Computed values

cadmium sulfide [P-6m2, hexagonal] by MACE-MPA-0 (machine-learned potential) (remark: doubtful: it includes the strain energy of another functional's geometry) -> energy relative to the zinc blende structure 279.5 meV/atom